DFT results

9R Li (space group R-3m) by r2SCAN (remark: not checked against measurements) → Fermi surface area (both spin channels included) 31.2 Å⁻², ⟨vF⟩ 9.16 ×10⁵ m/s, electronic density of states at the Fermi energy, N(EF) 0.472 states/(eV atom)
dissociation of adsorbed SiClI into adsorbed SiI and an adsorbed Cl atom on Si-terminated PtSi(011) (axes b < a < c) by optB88-vdW//rev-vdW-DF2 (remark: the same calculation in rev-vdW-DF2 missed its lab check) → forward barrier Ea,fwd, referenced to the adsorbed reactant 0.40 eV
a-Si2N2O (1.7 NH2 nm⁻², 3.4 OH nm⁻², 3.4 NH nm⁻²), etch step (*NH)2(*O)Si(OH) + HCl(g) → (*NH)(*O)SiCl(OH) + *NH2 (HCl breaking the Si-N back bond), Si site with initial bond lengths Si-O 1.62, 1.66 Å and Si-N 1.70, 1.73 Å, breaking the 1.73 Å bond, 1.18 nm² cell by HSE06-D3(BJ)//r2SCAN+rVV10 (remark: one patch of a glass that a learned potential made; one site of one small amorphous model; the saddle covers only a later part of the step; the surface is metastable, as it has a lower form) → calculated thin-slab band gap including surface states at the transition state 5.25 eV
alpha-quartz SiO2 (space group P3_221, No. 154), substitutional Cd on the Si site (Cd_Si), total magnetic moment 4 μB for q = +2 and 3 μB for q = +1, metastable configuration at q = +1 by DD-r2SCAN (remark: the same atoms are lower as another defect; the spin is unsure; such values missed their lab check) → vertical luminescence energy for conduction-band electron capture, initial defect charge +2 7.18 eV, vertical photoionization energy for electron emission from charge state +1 10.07 eV, vertical PL energy, valence band hole captured by the defect at q = +1 0.52 eV, vertical photoionisation energy for hole release from charge state +2 3.40 eV
freestanding (112)-oriented tetragonal HfO2 (P42/nmc) thin film with a thickness of 8 cation layers, Miller indices referred to a 3.6 × 3.6 × 5.2 Å cell, 1 H2O adsorbed per 36 Å² surface cell on each side by PBEsol on r2SCAN+rVV10 geometries (remark: not checked against measurements) → E_rel of the parent crystal (reference: bulk monoclinic P21/c) 134.8 meV per cation
amorphous TiO2 with 4.1 OH/nm², functionalized by O-H* + MoO2Cl2 → O-MoO2Cl* + HCl, reaction MoO2Cl* + H2 → MoHO2* + HCl, 1.46 nm² surface unit cell, gas-phase pressure of 10 Pa by transition-state theory on rev-vdW-DF2//r2SCAN+rVV10 (remark: not checked against measurements; one patch of a glass that a learned potential made; the precursor's own reaction is doubtful) → log10 of the net rate per site in s⁻¹ at 150 °C, for this reaction in the absence of competing ones -12.9, log10 of the net rate per site in s⁻¹ at 250 °C, for this reaction in the absence of competing ones -10.0, log10 of the net rate per site in s⁻¹ at 350 °C, for this reaction in the absence of competing ones -8.0, log10 of the net rate per site in s⁻¹ at 450 °C, for this reaction in the absence of competing ones -6.6
Ta2N (space group P-3m1), r2SCAN structure by PBEsol → product of bulk resistivity and electron mean free path for current along a, with constant mean free path 11.7 ×10⁻¹⁶ Ω m², c-axis ρ₀λ figure of merit in the constant-mean-free-path approximation 7.55 ×10⁻¹⁶ Ω m², product of bulk resistivity and electron mean free path ρ0λ (constant λ, conductivity averaged over directions) 9.87 ×10⁻¹⁶ Ω m²
amorphous In-Ga-Zn-O (In:Ga:Zn = 3:1:2), O atom (bonded to 1 In, 1 Ga and 1 Zn at 1.84 to 2.13 Å), defect-free, melt-quenched sample 2 by LAK on r2SCAN geometries (remark: such values missed their lab check; a learned potential made the glass; the sign means little, as η is near 1) → ¹⁷O quadrupolar coupling constant C_Q -4.80 MHz
beta-Si3N4, substitutional Na on the Si site (Na_Si), charge -3, defect conc. 1E20 cm-3, w/o free-carrier scattering by HSE06 (partly with r2SCAN force constants) + T-matrix and Boltzmann transport (remark: the same calculation in r2SCAN missed its lab check on dopants that give free carriers; the defect's scattering is probably a little low; this method makes the pure crystal's conductivity far too high) → ⟨τph-def⁻¹⟩ at 2 THz 4.0 ns⁻¹, ⟨τph-def⁻¹⟩ at 3 THz 68 ns⁻¹, ⟨τph-def⁻¹⟩ at 4 THz 230 ns⁻¹, ⟨τph-def⁻¹⟩ at 6 THz 300 ns⁻¹, ⟨τph-def⁻¹⟩ at 8 THz 220 ns⁻¹, ⟨τph-def⁻¹⟩ at 12 THz 180 ns⁻¹
Ti(0001) with 5.1 Cl per nm² on its terrace, etch step *TiCl2 + *Cl → TiCl3(g) (the Ti is an adatom, and takes Cl from the terrace), 1.19 nm² cell by RPBE//r2SCAN+rVV10 (remark: not checked against measurements; a higher saddle may lie on the way; its electronic state is in doubt; r2SCAN+rVV10's magnetism here may be an artefact; the open-shell product is less sure) → overall barrier including desorption (largest rise from any state to a later one) 3.13 eV
glassy In2O3, In atom (neighbours O at 2.12, 2.14, 2.18, 2.21, 2.22 and 2.29 Å; nearest metal In at 3.00 Å; 4.63 Å from the defect) at an O vacancy holding one H (charge 0; as H on metal; the missing O was bonded to 3 In; nearest metals In at 1.6 Å, In at 2.1 Å, In at 2.4 Å, In at 3.1 Å and In at 3.8 Å) by LAK on r2SCAN geometries (remark: a learned potential made the glass; this form is never the stable one in HSE06) → s-projected atomic spin population (PAW sphere) 0.003 electrons, p-electron spin moment of the atom within its PAW sphere 0.003 electrons, on-site d spin population (PAW sphere) 0.002 electrons
InP (space group F-43m, No. 216), antimony on a phosphorus site at an antiphase domain boundary lying on (110), with an in-plane translation away from the ideal structure, q = 0 by r2SCAN → antimony Bader net charge at the nearest site to the fault plane -0.21 e, d_min(Sb–X) at the site nearest the fault plane, X = any neighboring atom 2.505 angstrom, QTAIM charge of Sb at a site remote from the fault -0.59 e, Sb nearest-neighbour distance far from the fault plane 2.749 angstrom, relaxation volume far from the fault 15.8 Å^3
wurtzite AlN with Be on 25% of the cation sites and Si on 25% of the cation sites, stress-free, one quasi-random Al24Be12Si12N48 cell, single domain by HSE06 (remark: the same calculation in r2SCAN+rVV10 missed its lab check) → d33 piezoelectric coefficient 3.4 pm/V, d31 piezoelectric coefficient -1.3 pm/V, d15 piezoelectric coefficient -1.3 pm/V, thin-film piezoelectric coefficient d33,f along c, substrate-clamped 2.76 pm/V
rutile GeO2 (space group P42/mnm), interstitial P, with the pure elements as reservoirs by r2SCAN with HSE06 band edges (remark: a lower state may be missing; an unsure finite-size correction; not checked against measurements) → defect formation energy at mid-gap 1.93 eV, equilibrium charge state for a mid-gap Fermi level 5 e
Si4O5N2-on-silicon system with (001) substrate orientation, O atom (bonded to 3 Si at 1.77 to 1.80 Å; 0.2 Å from the defect's centre; 3.6 Å into the amorphous Si4O5N2 from the interface) at an N vacancy (charge +1; 3.7 Å into the amorphous Si4O5N2 from the interface) in a stack by r2SCAN ΔSCF on HSE06 geometries (remark: atoms' shifts narrowly missed their lab check; one small model of the interface; atoms move off their sites) → ΔBE (O 1s, same atom, with defect minus without) 3.28 eV
V_O + 1H defect complex in low-density a-InGaZnO4, ρ = 4.75 g cm⁻³, In-bound H in charge state -1, bond length 1.78 Å, min. H···O separation 2.72 Å by r2SCAN (remark: a learned potential made the glass; this method's wavenumbers just missed their lab check) → frequency of the highest harmonic H mode 1545 cm-1, Bader charge of H -0.42 e
CsCl-type RuAl(110) with one adsorbed O atom per cell, 101 Å² surface cell by LAK + Boltzmann transport (remark: the same calculation in r2SCAN missed its lab check on pure metals) → fraction of drift momentum lost in surface scattering, 1 - p (0 if specular) 0.587, surface-scattering contribution to the resistivity–thickness product per surface, thick-film limit, averaged over current directions 6.43 μΩ cm nm, surface-scattering contribution to the resistivity–thickness product per surface, thick-film limit, current along [001] 2.06 μΩ cm nm, surface-scattering contribution to the resistivity–thickness product per surface, thick-film limit, current along [1-10] 10.81 μΩ cm nm, diffuse scattering cross section per defect 18.0 Å², excess ρ·t over the clean surface for a normalized defect density of 1 nm⁻² 1.98 μΩ cm nm
LiAg (space group I41/amd), r2SCAN structure by LAK + Boltzmann transport with a constant mean free path (remark: the same calculation in r2SCAN missed its lab check; the lattice has imaginary phonons at 295 K in one or more functionals; the mean Hall coefficient's sign depends on the scattering that is assumed) → apparent carrier density 1/(e·abs(⟨RH⟩)) at 295 K 5.41 ×10²² cm⁻³, carrier Hall mobility normalised to a mean free path of 1 nm at 295 K 1.10 cm2/V·s
Mo (space group Im-3m), In on Mo's site at the top of the slip by 1/2[11-1] on (112) by RPBE on r2SCAN geometries (remark: not checked against measurements) → segregation energy at the site closest to the fault plane (negative = bound) -0.734 eV
(3-aminopropyl)triethoxysilane adsorbed on Ru(0001), with a quarter layer of O in hcp hollows (2×2), undissociated, 0.57 molecules/nm² by rev-vdW-DF2 → shortest bond length between an N atom of the adsorbate and an Ru atom of the surface 2.25 angstrom
amorphous In-Ga-Zn-O (In:Ga:Zn = 1:1:2), O atom (bonded to 2 In and 2 Zn at 1.92 to 2.22 Å), defect-free, melt-quenched sample 5 by r2SCAN (remark: such values missed their lab check; a learned potential made the glass) → ¹⁷O quadrupolar coupling constant C_Q -2.20 MHz, η (EFG) 0.58
sapphire (Al2O3), N-F pair (N_O–F_O), ground-state configuration in each charge state by HSE06 (remark: the pair may not be bound; its two charges lie on unlike sites or axes; not checked against measurements) → charge-state transition level (2+/1+) referenced to the VBM 0.96 eV, linear pressure coefficient of ε(+2/+1) − E_VBM -14 meV/GPa, ∂(E_CBM − ε(+2/+1))/∂P 65 meV/GPa
gas-phase dissociative electron attachment e⁻ + GeCl3(OtBu) → GeCl2(OtBu) + Cl⁻ by ωB97M-V//ωB97X-D3(BJ) (remark: not checked against measurements) → 0 K thermochemical threshold energy 0.28 eV
[Fe(H2O)6]3+ + F- = [FeF(H2O)5]2+ + H2O (aqueous) by PBE0-D3(BJ)/SMD//B3LYP-D4 with no outer waters (remark: the same calculation in ωB97M-V/SMD missed its lab check; the method's mean absolute error on like measurements is 8.8 log units) → log10 of the stability constant at 25 °C 25.4